First-principles data

- Si–Ge bond cleavage in SiH(SiH3)2-GeH3 (a cluster model of SiGe) by HF in aqueous solution, explicit solvation by 3 further H2O, 1 mol dm⁻³ etchant, by an associative mechanism: PBE0-D3(BJ)/SMD//B3LYP-D4 (remark: this method missed its lab check) Gibbs energy of the reactant complex relative to the separated reactants (25 °C) 29.8 kJ/mol, Gibbs energy of the first intermediate relative to the separated reactants (adduct, 25 °C) 80.5 kJ/mol, Gibbs energy of the second intermediate relative to the separated reactants (with the bond broken and a new group on the center, 25 °C) 110.2 kJ/mol, Gibbs energy of the product complex relative to the separated reactants (25 °C) -0.2 kJ/mol